Computed values

Within LAK on r²SCAN geometries, an O atom (bonded to 3 In and 1 Ga; 3.34 Å from the defect) at interstitial H (charge +1; as a hydroxyl; nearest metals In at 2.7 Å, In at 2.7 Å, In at 2.9 Å, Ga at 2.9 Å and In at 3.0 Å) in amorphous In-Ga-O with In:Ga = 1:1 (remark: such values missed their lab check; a learned potential made the glass) is found to have a quadrupole coupling C_Q of ¹⁷O of -1.77 MHz.
A vanadium substitutional on zirconium in rhombohedral Pb2ZrTiO6 (lead zirconium titanium oxide) (R3m) was studied in r²SCAN, where its distance from the V atom to its nearest neighbour, O (charge +1) equals 1.73 Å, its displacement of the V atom from the lattice site (charge +1) equals 0.07 Å, its distance from the V atom to its nearest neighbour, O (charge 0) equals 1.71 Å, its displacement of the V atom from the lattice site (charge 0) equals 0.13 Å, its distance from the V atom to its nearest neighbour, O (charge -1) equals 1.91 Å and its displacement of the V atom from the lattice site (charge -1) equals 0.08 Å.
the dipolar dissociation (DD) channel e⁻ + PdI2 → I⁻ + [PdI]⁺ + e⁻ (gas phase) was studied in CCSD(T)//ωB97X-D3(BJ) (remark: not checked against measurements; a ground state's spin is unsure), where its thermochemical threshold energy at 0 K equals 7.45 eV.
the gas-phase reaction Co(Me-amd)2 → CoH(Me-amd) + CH3NC(CH3)NCH2 (Me-amd: N,N'-dimethylacetamidinate) was studied in PBE0-D3(BJ)//ωB97M-V (remark: the same calculation in ωB97M-V missed its lab check on main-group barriers; the saddle lies below the separated products; a ground state's spin is unsure; a bond opens before this saddle, over an unknown barrier), where its activation enthalpy at 298 K (one step) equals 164.3 kJ/mol.
Within transition-state theory on r²SCAN+rVV10, the reaction MoCl5 → MoCl4* + Cl* at a full inhibitor layer of benzaldehyde (bound by benzaldehyde → C7H5O* + ½ H2; 2.0 per nm²), less one molecule per cell, on bare W(110) (1.48 nm² cell, gas at 10 Pa) (remark: not checked against measurements; with estimated vibrations) is found to have a Arrhenius activation energy of the reaction from the adsorbed state (400 °C) of 0.41 eV, a log10 of the prefactor of the reaction from the adsorbed state in s⁻¹ (400 °C) of 13.2, a log10 of the rate constant of the reaction from the adsorbed state in s⁻¹ (400 °C) of 10.1, a log10 of the reverse rate constant in s⁻¹ (400 °C) of 9.9 and a log10 of the forward rate per site in s⁻¹, ignoring the reverse reaction (400 °C) of 4.1.
wurtzite AlN with Ca on 16.7% of the cation sites and Hf on 16.7% of the cation sites ((0001) film at -3% biaxial strain, one quasi-random Al32Ca8Hf8N48 cell) was studied in r²SCAN+rVV10 (remark: this method missed its lab check), where its electromechanical coupling kt² equals 3.7 %.
A surface Ir atom (bonded to 9 Ir, and to C of the adsorbate; 0.2 Å above the adsorbate-free surface's top heavy atom) beside intact adsorbed COS on bare Ir(111) surface (at a coverage of 0.98/nm²) was studied in r²SCAN on r²SCAN+rVV10 geometries (remark: at best metastable, as a reacted form is lower), where its Bader charge of Ir (ground state) equals 0.07 e and its Bader charge of Ir (with the core hole, counting its charge) equals -0.09 e.
Within r²SCAN with a full core hole, an O atom (neighbours Zn at 1.96 Å (which has 4 O), Zn at 2.08 Å (4 O), Zn at 2.11 Å (4 O), In at 2.14 Å (5 O)) in amorphous InGaZnO4 of low density (5.24 g/cm³) (defect-free, quenched sample 4, 1 eV broadening, energy scale calibrated to ZnO's measured peak) (remark: such values missed their lab check; a learned potential made the glass) is found to have an onset of the O K-edge absorption (where the cross-section reaches 0.25 Mb) of 531.70 eV, a centroid of the O K-edge absorption (over 528 to 548 eV) of 538.24 eV, a peak energy of the O K-edge absorption (1st of 2 peaks) of 534.0 eV and a peak energy of the O K-edge absorption (2nd of 2 peaks) of 544.1 eV.
Within HSE06 (partly with r²SCAN force constants) + T-matrix and Boltzmann transport, the point defect B_Be in wurtzite BeO (P63mc) (q = -1, B relaxed off-site, no electron–phonon scattering, defect density 1e20 cm⁻³, T = 300 K, relaxation time approximation) (remark: the same calculation in r2SCAN missed its lab check on dopants that give free carriers; the defect's scattering is probably a little low) is found to have a phonon frequency (below which 50% of the heat is carried) of 8.7 THz and a phonon mean free path (below which 50% of the heat is carried) of 33 nm.
Within r²SCAN-D4/SMD//B3LYP-D4 with 12 explicit outer waters, [Fe(NH3)(H2O)5]³⁺(aq) + NH3(aq) ⇌ [Fe(NH3)2(H2O)4]³⁺(aq) + H2O (remark: the same calculation in ωB97M-V/SMD missed its lab check; the method's mean absolute error on like measurements is 1.9 log units) is found to have a log10 of the binding constant at 25 °C of 4.5.
Within ωB97M-V//ωB97X-D3(BJ), gaseous VS2⁻ (anion of: vanadium disulfide) is found to have a ground-state spin multiplicity of 3.
interstitial O in a stack of amorphous Al2O3 between Mo(110) electrodes with 6.2 more O per nm² (3.3 Å inside the electrode from interface 1, 8.9×10¹³ per cm²) was studied in HSE06 (remark: one site in one model), where its Bader charge of the O atom equals -1.32 e.